According to r2SCAN, intermetallic CaLuPd$_{2}$ (space group Fm-3m) has a ρ of 8.68 g/cc, a decomposition energy (negative if stable) of 52 meV/atom, an energy of cohesion of 4.44 eV atom⁻¹ and a D(E$_{F}$) of 0.47 per eV per atom.